When the reaction SiH2Cl2(g) → SiHCl2* + H* (dissociative adsorption) at the two atoms of one dimer (bare Si and bare Si) on clean strained-Si (001) surface (2×1, +1.5% in-plane strain) (2.44 nm² simulation cell) is calculated with transition-state theory on HSE06-D3(BJ)//r2SCAN+rVV10 (remark: r2SCAN+rVV10 missed its lab check on barriers), the log10 of the rate of crossing the barrier in s⁻¹ (from the gas at 1 Torr, per free site, 400 °C) is 3.7, the log10 of the rate of crossing the barrier in s⁻¹ (from the gas at 1 Torr, per free site, 600 °C) is 3.2, the log10 of the rate of crossing the barrier in s⁻¹ (from the gas at 1 Torr, per free site, 800 °C) is 2.9, the log10 of the rate of crossing the barrier in s⁻¹ (from the gas at 1 Torr, per free site, 1000 °C) is 2.8, the log10 of the rate constant of crossing the barrier in s⁻¹ (from the adsorbed state, 400 °C) is 11.3 and the log10 of the rate constant of crossing the barrier in s⁻¹ (from the adsorbed state, 600 °C) is 11.5.
When the reaction O-Hf(C5H5)(NMe2)2* + H2 → O-HfH(C5H5)(NMe2)* + HNMe2 (co-reactant's ligand exchange; following O-H* + HfCp(NMe2)3 → O-Hf(C5H5)(NMe2)2* + HNMe2; the grafted Hf is bonded to one O of the surface) on OH-terminated α-cristobalite SiO₂(101), 4.9 single SiOH/nm² (1.63 nm² simulation cell) is calculated with transition-state theory on HSE06-D3(BJ)//r2SCAN+rVV10 (remark: r2SCAN+rVV10 missed its lab check on barriers; a lower path may exist), the log10 of the rate of crossing the barrier in s⁻¹ (from the gas at 1 Torr, per free site, 100 °C) is -9.9, the log10 of the rate of crossing the barrier in s⁻¹ (from the gas at 1 Torr, per free site, 200 °C) is -7.0, the log10 of the rate of crossing the barrier in s⁻¹ (from the gas at 1 Torr, per free site, 300 °C) is -5.1 and the log10 of the rate of crossing the barrier in s⁻¹ (from the gas at 1 Torr, per free site, 400 °C) is -3.7.
When the etch step (*Ge)(*GeH)(*Si)Si(OH) + H2O(g) → (*Ge)(*Si)Si(OH)2 + *GeH2 (H2O breaking the Si-Ge dimer bond) on slab of Si₀.₅Ge₀.₅(100) with OH and H bonded to the Si and Ge atoms of each dimer, respectively, on alternating sides of the row (scission of the 2.46 Å bond at the Si center initially coordinated by one O (1.66 Å), one Si (2.36 Å) and two Ge (2.40, 2.46 Å), 1.22 nm² cell) is calculated with transition-state theory on HSE06-D3(BJ)//r2SCAN+rVV10 with a ωB97M-V cluster correction (remark: r2SCAN+rVV10 missed its lab check on barriers; one random arrangement of the alloy), the log10 of the rate of crossing the barrier in s⁻¹ (from the gas at 1 Torr, per free site, 25 °C) is -11.4, the log10 of the rate of crossing the barrier in s⁻¹ (from the gas at 1 Torr, per free site, 250 °C) is -5.5, the log10 of the rate of crossing the barrier in s⁻¹ (from the gas at 1 Torr, per free site, 600 °C) is -2.2, the log10 of the rate constant of crossing the barrier in s⁻¹ (from the adsorbed state, 25 °C) is -11.0, the log10 of the rate constant of crossing the barrier in s⁻¹ (from the adsorbed state, 250 °C) is -1.1 and the log10 of the rate constant of crossing the barrier in s⁻¹ (from the adsorbed state, 600 °C) is 4.1.